Simulation summary

* an O vacancy with added N near the interface of amorphous SiO2 on amorphous InGaZnO4 (model 2), 2.3 Å into the amorphous InGaZnO4 from interface 1: DFT-HSE06 (remark: one site in one model) net spin moment (charge state +3) 2 μB, length of the N atom's shortest bond, to O (charge state +3) 1.231 Å, intrinsic atomic orbital (IAO) charge of the N atom (charge state +3) -0.18 e, largest Hirshfeld spin of one atom, on N (charge state +3) 1.02 μB
* an adatom of C on free-standing monolayer phosphorene: DFT-HSE06 (remark: the same atoms are lower as another defect; such sites, shapes and spins missed their lab check) net spin moment (charge +1) 1 μB, distance from the C atom to its nearest neighbour, P (charge +1) 1.75 Å, height of the C atom above the sheet's outer atomic plane (charge +1) 0.00 Å, Bader charge of the C atom (charge +1) -1.95 e, distance from the C atom to its nearest neighbour, P (charge 0) 1.71 Å, height of the C atom above the sheet's outer atomic plane (charge 0) 0.00 Å
* regular Si-Si bond with added 2 H near the interface of SiO2 on Si(001) (model 2), depth in Si = 1.9 Å, relative to interface 1: DFT-HSE06 (remark: one site in one model) net spin moment (charge state +1) 1 μB, largest Hirshfeld spin of one atom, on Si (charge state +1) 0.45 μB
* an adatom of Ti on the Se face on free-standing monolayer MoSSe (Janus 2H): DFT-HSE06 (remark: the same atoms are lower as another defect; such sites, shapes and spins missed their lab check) net spin moment (charge -1) 5 μB, distance from the Ti atom to its nearest neighbour, Se (charge -1) 2.45 Å, height of the Ti atom above the sheet's outer atomic plane (charge -1) 1.53 Å, Bader charge of the Ti atom (charge -1) 0.94 e
* O vacancy in the vicinity of the a-In2O3/a-HfO2 interface, 1.6 Å deep in the a-In2O3 layer measured from interface 2, bonded to 4 In: DFT-HSE06 (remark: one site in one model) net spin moment (charge state 0) 0.00 μB, shortest distance across the vacancy, In-In (charge state 0) 3.14 Å
* Si dangling bond (backed by two Si and one Ge) with added OH near the interface of HfO2/SiO2 on Si0.75Ge0.25(001) strained to Si, Si0.75Ge0.25 side, 0.5 Å from interface 1, i.e. the upper (001) face of Si0.75Ge0.25 meeting SiO2: DFT-HSE06 (remark: one site in one model) net spin moment (charge state 0) 0.00 μB
* oxygen vacancy near the Al2O3/Si(001) interface, Al2O3 on the top face of Si(001), site bonded to 3 Al in the amorphous Al2O3, 4.3 Å from interface 1: DFT-HSE06 (remark: one site in one model) net spin moment (charge state 0) 0.00 μB, shortest distance across the vacancy, Al-Al (charge state 0) 2.81 Å
* O vacancy in the vicinity of the a-InGaZnO4/a-HfO2 interface, 1.8 Å deep in the a-HfO2 layer measured from interface 2, bonded to 3 Hf: DFT-HSE06 (remark: one site in one model; the defect moves or rebonds away from this site) net spin moment (charge state +2) 0.00 μB, shortest distance across the vacancy, Hf-Hf (charge state +2) 3.40 Å
* hydrogen interstitial near the heterointerface of an amorphous Al2O3 film on amorphous InGaZnO4, 5.2 Å inside a-Al2O3 from interface 2, coordinated by 1 O (q = +1) or 3 Al (q = -1): DFT-HSE06 (remark: one site in one model) net spin moment (charge state 0) 1 μB, intrinsic atomic orbital (IAO) charge of the H atom (charge state 0) 0.09 e, largest Hirshfeld spin of one atom, on H (charge state 0) 0.52 μB
* an O vacancy near the interface of SiO2 on 4H-SiC(11-20), 1.7 Å into the amorphous SiO2 from interface 2, at a site bonded to 2 Si: DFT-HSE06 (remark: one site in one model; the defect moves or rebonds away from this site) net spin moment (charge state +1) 1 μB, shortest distance across the vacancy, Si-Si (charge state +1) 3.50 Å, largest Hirshfeld spin of one atom, on Si (charge state +1) 0.54 μB
* threefold-coordinated Si atom bonded to two N and one O, close to the Si2N2O/Si(001) interface, depth in a-Si2N2O = 3.4 Å, relative to interface 2: DFT-HSE06 (remark: one site in one model) net spin moment (charge state -1) 0.00 μB, length of the Si atom's shortest bond, to O (charge state -1) 1.708 Å, intrinsic atomic orbital (IAO) charge of the Si atom (charge state -1) 1.04 e
* Si_3≡Si• defect near the interface of the Hf0.5Zr0.5O2/SiO2/Si(001) stack, interface 1 (SiO2 on the upper Si(001) face), 0.6 Å into the Si: DFT-HSE06 (remark: one site in one model) net spin moment (charge state +1) 0.00 μB, length of the Si atom's shortest bond, to Si (charge state +1) 2.3 Å, intrinsic atomic orbital (IAO) charge of the Si atom (charge state +1) 0.18 e
* O vacancy with added H near the interface of Al2O3 on GaN(0001), 0.8 Å into amorphous Al2O3 from interface 1 (Ga face, (0001), of GaN): DFT-HSE06 (remark: one site in one model) net spin moment (charge state +1) 0.00 μB, length of the H atom's shortest bond, to Ga (charge state +1) 1.651 Å, intrinsic atomic orbital (IAO) charge of the H atom (charge state +1) -0.18 e
* single sulfur atom on a suspended graphene membrane with one six-membered ring removed and the 6 pore-rim atoms replaced by nitrogen, at its landing site: RPBE-D3(0) on r2SCAN+rVV10 geometries (remark: the spin state depends on the k-mesh) net spin moment 1.57 μB
* Ga_W point defect in suspended monolayer 2H-WS2: DFT-HSE06 (remark: such sites, shapes and spins missed their lab check) net spin moment (charge -2) 1 μB, distance from the Ga atom to its nearest neighbour, S (charge -2) 2.38 Å, Bader charge of the Ga atom (charge -2) 1.41 e
* hydrogen interstitial near the heterointerface of an amorphous HfO2 film on amorphous SiO2, 4.0 Å inside a-SiO2 from interface 2, coordinated by 1 O (q = +1) or 1 Si (q = -1): DFT-HSE06 (remark: one site in one model; its depth differs with its charge) net spin moment (charge state +1) 0.00 μB, length of the H atom's shortest bond, to O (charge state +1) 0.983 Å, intrinsic atomic orbital (IAO) charge of the H atom (charge state +1) 0.44 e